DFT results

DFT (r2SCAN) gives CdZn2S2Te (Imm2) a cell volume per atom of 24 A^3/atom.

DD-r2SCANH gives Sr2PbO4-type Cd2SnO4 (+2.4% (100) biaxial strain, out-of-plane dimension fixed) a calculated electronic band gap of 2.6 eV.

MACE-MPA-0 (machine-learned potential) gives PtPdSi4 (platinum palladium silicide) (P4/mmm) (under 5 GPa) (remark: without LO-TO splitting) a highest phonon wavenumber at q = 0 (without LO–TO splitting) of 304 cm^-1.

DFT (LDA) gives Li2CaLa3Co3Cu3 (C2) (remark: doubtful: it includes the strain energy of another functional's geometry) an enthalpy of mixing ΔH_mix from the Amm2 end members CaLaCoCu and LiLaCoCu of 6.524 meV atom⁻¹.

PET-MAD-S 1.6 (machine-learned potential) predicts that Hf2SnN (R-3m) has a cell volume per atom of 17 A^3/atom.

PET-OMat-S (machine-learned potential) gives Ti5Pt3 (P4/mmm) a lowest zone-center optical phonon frequency (negative if imaginary) of 59.79 cm^-1.

MACE-MPA-0 (machine-learned potential) predicts that InAuI2 (indium gold iodide) (C2/m) has a cell volume per atom of 42 A^3/atom.

DFT (PBEsol) gives Lu4NO3 (Pm-3m) (on the lattice of Sc4NO3) a calculated electronic band gap of 0.0 eV.

DFT (LDA) predicts that the Ta-V-Ni compound TaVNi6 (Cmmm) (+2% [100] uniaxial strain) has a calculated electronic band gap of 0.0 eV.

rMS-RPBEl gives AlSb (aluminum antimonide) (P6_3/mmc) (ε_biax = +1% in the (0001) plane) (remark: doubtful) an elastic strain energy of 1.428 meV atom⁻¹.

DFT (LDA) predicts that the Ba-Cd-Ga-Al compound BaCdGa2Al (I-4m2) has a cell volume per atom of 22 A^3/atom.

hybrid DFT (HSE06) predicts that Mg2SnSiAs4 (I-4) has a calculated E_g (direct) of 1.866 eV and an orientationally averaged effective hole mass (harmonic average) of 0.294 m_e.

MACE-MPA-0 (machine-learned potential) predicts that AgZnPO4 (I-4) has a formation energy from the elements of -1.8 eV/atom.

hybrid DFT (HSE06) gives Hf2V3Co (R-3m) a density of states within about 0.2 eV of the Fermi energy of 0.289 states/eV per atom, a G_VRH of 72.49 GPa, a Hill-averaged Young's modulus of 192.0 GPa, a second-order elastic constant C11 of 263.2 GPa, a second-order elastic constant C12 of 120.9 GPa and a second-order elastic constant C13 of 151.7 GPa.

SOGGA gives rutile VO2 (P4_2/mnm) (cell parameters taken from CrO2) a calculated electronic band gap of 0.0 eV. In the lab, unstrained VO2 (monoclinic) shows a band gap of 0.7 eV (semiconducting phase below 67 C).

DFT (r2SCAN) predicts that CdMg3O4 (cadmium magnesium oxide) (R-3m) has a G_VRH of 98.62 GPa, a Hill-averaged Young's modulus of 245.3 GPa, a second-order elastic constant C11 of 296.4 GPa, a second-order elastic constant C12 of 89.67 GPa and a second-order elastic constant C13 of 82.72 GPa.